SiCl3CH2CHCH2 adsorbed on the Co/Si-terminated CoSi2(110) surface was studied in detailed balance with unit sticking on optB88-vdW//rev-vdW-DF2 (remark: the same calculation in rev-vdW-DF2 missed its lab check on binding energies), where its log10(k_d/s⁻¹) for desorption at 200 °C equals 4.2, its log10(k_d/s⁻¹) for desorption at 300 °C equals 6.8 and its log10(k_d/s⁻¹) for desorption at 400 °C equals 8.6.
Within detailed balance with unit sticking on RPBE//rev-vdW-DF2, Rh(211) with adsorbed BH2OC(CF3)(CHC(CF3)(O)) (remark: the same calculation in rev-vdW-DF2 missed its lab check on binding energies) is found to have a log10(k_d/s⁻¹) for desorption at 200 °C of 11.2, a log10(k_d/s⁻¹) for desorption at 300 °C of 12.5 and a log10(k_d/s⁻¹) for desorption at 400 °C of 13.3.
Within detailed balance with unit sticking on rev-vdW-DF2, adsorbed MoO2F on Mo(321) (remark: this method missed its lab check on binding energies) is found to have a log10(k_d/s⁻¹) for desorption at 200 °C of -46.6, a log10(k_d/s⁻¹) for desorption at 300 °C of -35.3 and a log10(k_d/s⁻¹) for desorption at 400 °C of -27.3.
Within detailed balance with unit sticking on rev-vdW-DF2, AlF3 adsorbed on Al/Co-terminated CoAl(110) (remark: this method missed its lab check on binding energies) is found to have a log10(k_d/s⁻¹) for desorption at 200 °C of -2.3, a log10(k_d/s⁻¹) for desorption at 300 °C of 1.0 and a log10(k_d/s⁻¹) for desorption at 400 °C of 3.3.
adsorbed BI3 on Cu(111) was studied in detailed balance with unit sticking on r²SCAN+rVV10//rev-vdW-DF2 (remark: the same calculation in rev-vdW-DF2 missed its lab check on binding energies; some starts fell apart, so it may be short-lived), where its log10(k_d/s⁻¹) for desorption at 200 °C equals -9.7, its log10(k_d/s⁻¹) for desorption at 300 °C equals -5.2 and its log10(k_d/s⁻¹) for desorption at 400 °C equals -2.1.
adsorbed CH3CHCH2 on Ru(10-15) was studied in detailed balance with unit sticking on optB88-vdW//rev-vdW-DF2 (remark: the same calculation in rev-vdW-DF2 missed its lab check on binding energies), where its log10(k_d/s⁻¹) for desorption at 200 °C equals -1.5, its log10(k_d/s⁻¹) for desorption at 300 °C equals 1.7 and its log10(k_d/s⁻¹) for desorption at 400 °C equals 3.9.
CH3CHCHC(CH3)O adsorbed on the Al/Sc-terminated Al3Sc(111) surface was studied in detailed balance with unit sticking on RPBE//rev-vdW-DF2 (remark: the same calculation in rev-vdW-DF2 missed its lab check on binding energies), where its log10(k_d/s⁻¹) for desorption at 200 °C equals 11.1, its log10(k_d/s⁻¹) for desorption at 300 °C equals 12.4 and its log10(k_d/s⁻¹) for desorption at 400 °C equals 13.4.
Within detailed balance with unit sticking on rev-vdW-DF2, Si2H6 adsorbed on Ni/Si-terminated NiSi(111) (remark: this method missed its lab check on binding energies; some starts fell apart, so it may be short-lived) is found to have a log10(k_d/s⁻¹) for desorption at 200 °C of 12.2, a log10(k_d/s⁻¹) for desorption at 300 °C of 12.9 and a log10(k_d/s⁻¹) for desorption at 400 °C of 13.4.
Within detailed balance with unit sticking on rev-vdW-DF2, WOCl adsorbed on Si-terminated t-WSi2(112) (remark: this method missed its lab check on binding energies) is found to have a log10(k_d/s⁻¹) for desorption at 200 °C of -45.5, a log10(k_d/s⁻¹) for desorption at 300 °C of -34.3 and a log10(k_d/s⁻¹) for desorption at 400 °C of -26.5.
Within detailed balance with unit sticking on rev-vdW-DF2, SiH2Cl2 on the Si-terminated (021) facet of TiSi2 in the C49 structure (axis convention a < c < b) (remark: this method missed its lab check on binding energies; some starts fell apart, so it may be short-lived) is found to have a log10(k_d/s⁻¹) for desorption at 200 °C of 12.7, a log10(k_d/s⁻¹) for desorption at 300 °C of 13.1 and a log10(k_d/s⁻¹) for desorption at 400 °C of 13.4.
Within detailed balance with unit sticking on optB88-vdW//rev-vdW-DF2, SiCl2 on Si-terminated NbSi2(10-12) (remark: the same calculation in rev-vdW-DF2 missed its lab check on binding energies) is found to have a log10(k_d/s⁻¹) for desorption at 200 °C of -4.0, a log10(k_d/s⁻¹) for desorption at 300 °C of -0.4 and a log10(k_d/s⁻¹) for desorption at 400 °C of 2.0.
atomic Cl adsorbed on Co(0001) was studied in detailed balance with unit sticking on RPBE//rev-vdW-DF2 (remark: the same calculation in rev-vdW-DF2 missed its lab check on binding energies), where its log10(k_d/s⁻¹) for desorption at 200 °C equals -19.1, its log10(k_d/s⁻¹) for desorption at 300 °C equals -13.3 and its log10(k_d/s⁻¹) for desorption at 400 °C equals -9.2.
Al(N(CH3)2)2Cl adsorbed on Al/Rh-terminated RhAl(110) was studied in detailed balance with unit sticking on optB88-vdW//rev-vdW-DF2 (remark: the same calculation in rev-vdW-DF2 missed its lab check on binding energies), where its log10(k_d/s⁻¹) for desorption at 200 °C equals -10.4, its log10(k_d/s⁻¹) for desorption at 300 °C equals -5.2 and its log10(k_d/s⁻¹) for desorption at 400 °C equals -1.6.
NO adsorbed on Si-terminated hexagonal MoSi2(10-11) was studied in detailed balance with unit sticking on optB88-vdW//rev-vdW-DF2 (remark: the same calculation in rev-vdW-DF2 missed its lab check on binding energies; some starts fell apart, so it may be short-lived), where its log10(k_d/s⁻¹) for desorption at 200 °C equals -9.2, its log10(k_d/s⁻¹) for desorption at 300 °C equals -4.6 and its log10(k_d/s⁻¹) for desorption at 400 °C equals -1.4.
Within detailed balance with unit sticking on rev-vdW-DF2, CoCp(CO)2 adsorbed on Co/Si-terminated CoSi(100) (remark: this method missed its lab check on binding energies) is found to have a log10(k_d/s⁻¹) for desorption at 200 °C of -4.8, a log10(k_d/s⁻¹) for desorption at 300 °C of -0.8 and a log10(k_d/s⁻¹) for desorption at 400 °C of 2.0.
Within detailed balance with unit sticking on r²SCAN+rVV10//rev-vdW-DF2, adsorbed SiH3Cl on Ir(111) (remark: the same calculation in rev-vdW-DF2 missed its lab check on binding energies; some starts fell apart, so it may be short-lived) is found to have a log10(k_d/s⁻¹) for desorption at 200 °C of 9.5, a log10(k_d/s⁻¹) for desorption at 300 °C of 10.4 and a log10(k_d/s⁻¹) for desorption at 400 °C of 11.0.
Within detailed balance with unit sticking on RPBE//rev-vdW-DF2, CH3 adsorbed on Si-terminated NiSi2(111) (remark: the same calculation in rev-vdW-DF2 missed its lab check on binding energies) is found to have a log10(k_d/s⁻¹) for desorption at 200 °C of -6.7, a log10(k_d/s⁻¹) for desorption at 300 °C of -2.7 and a log10(k_d/s⁻¹) for desorption at 400 °C of 0.0.
Within detailed balance with unit sticking on rev-vdW-DF2, C2H6 adsorbed on Si-terminated PtSi(011) (axes b < a < c) (remark: this method missed its lab check on binding energies) is found to have a log10(k_d/s⁻¹) for desorption at 200 °C of 11.7, a log10(k_d/s⁻¹) for desorption at 300 °C of 12.0 and a log10(k_d/s⁻¹) for desorption at 400 °C of 12.1.
Within detailed balance with unit sticking on rev-vdW-DF2, HMe-amd adsorbed on Al-terminated RuAl(100) (HMe-amd: N,N'-dimethylacetamidine) (remark: this method missed its lab check on binding energies) is found to have a log10(k_d/s⁻¹) for desorption at 200 °C of -0.4, a log10(k_d/s⁻¹) for desorption at 300 °C of 3.1 and a log10(k_d/s⁻¹) for desorption at 400 °C of 5.6.
SiH3Cl on Si-terminated TiSi(210) (b < c < a setting) was studied in detailed balance with unit sticking on r²SCAN+rVV10//rev-vdW-DF2 (remark: the same calculation in rev-vdW-DF2 missed its lab check on binding energies), where its log10(k_d/s⁻¹) for desorption at 200 °C equals 1.8, its log10(k_d/s⁻¹) for desorption at 300 °C equals 4.4 and its log10(k_d/s⁻¹) for desorption at 400 °C equals 6.2.
Within detailed balance with unit sticking on optB88-vdW//rev-vdW-DF2, CH2NH adsorbed on Hf/N-terminated HfN(100) (remark: the same calculation in rev-vdW-DF2 missed its lab check on binding energies) is found to have a log10(k_d/s⁻¹) for desorption at 200 °C of -5.5, a log10(k_d/s⁻¹) for desorption at 300 °C of -1.6 and a log10(k_d/s⁻¹) for desorption at 400 °C of 1.1.
ZrI3 adsorbed on Si-terminated ZrSi2(021) (axes c < a < b) was studied in detailed balance with unit sticking on rev-vdW-DF2 (remark: this method missed its lab check on binding energies), where its log10(k_d/s⁻¹) for desorption at 200 °C equals -24.2, its log10(k_d/s⁻¹) for desorption at 300 °C equals -16.9 and its log10(k_d/s⁻¹) for desorption at 400 °C equals -11.7.
adsorbed CHCCHCHCCH on W(110) was studied in detailed balance with unit sticking on RPBE//rev-vdW-DF2 (remark: the same calculation in rev-vdW-DF2 missed its lab check on binding energies), where its log10(k_d/s⁻¹) for desorption at 200 °C equals -54.1, its log10(k_d/s⁻¹) for desorption at 300 °C equals -41.0 and its log10(k_d/s⁻¹) for desorption at 400 °C equals -31.8.
Within detailed balance with unit sticking on r²SCAN+rVV10//rev-vdW-DF2, Al(C2H5)2(dmap) adsorbed on Al-terminated θ-CuAl2(001) (dmap: 1-dimethylamino-2-propoxide) (remark: the same calculation in rev-vdW-DF2 missed its lab check on binding energies) is found to have a log10(k_d/s⁻¹) for desorption at 200 °C of -0.9, a log10(k_d/s⁻¹) for desorption at 300 °C of 2.5 and a log10(k_d/s⁻¹) for desorption at 400 °C of 4.9.